DFT results

- DyPtSb [F-43m, #216]: PBEsol+U+SOC largest atomic spin magnetic moment 4.891 Bohr magnetons, largest absolute orbital contribution to an atom's magnetic moment 2.252 Bohr magnetons
- CaMnF6 [R-3], -3% uniaxial strain along [0001]: HISS largest atomic spin magnetic moment 2.651 Bohr magnetons, energy relative to the unstrained structure 1.342 meV atom⁻¹, applied uniaxial stress (σ > 0 for tension) -0.859 GPa
- Ba2V2Se2OF2 [I4/mmm], +1.5% uniaxial strain along [100]: r²SCAN+D3(BJ) (remark: not the ground state) largest atomic spin magnetic moment 2.372 Bohr magnetons, energy relative to the unstrained structure 1.656 meV atom⁻¹, applied uniaxial stress (σ > 0 for tension) 1.845 GPa
- RuAuBi₂O₆ [R3, #146]: DFT-HSE06 largest atomic spin magnetic moment 1.692 Bohr magnetons
- CrGaV₂O₈ [C2/m, #12]: WC largest atomic spin magnetic moment 2.690 Bohr magnetons
- Cs₂RuBr₆ [Fm-3m, #225]: r²SCAN+SOC largest atomic spin magnetic moment 1.482 Bohr magnetons, largest absolute orbital contribution to an atom's magnetic moment 0.306 Bohr magnetons
- ordered Ni₂Sn₀.₅Si₀.₅O₄ [F-43m, #216]: PBEsol+SOC largest atomic spin magnetic moment 1.543 Bohr magnetons, largest absolute orbital contribution to an atom's magnetic moment 0.143 Bohr magnetons
- GeMoTe₃ [R-3, #148]: N12-SX largest atomic spin magnetic moment 2.433 Bohr magnetons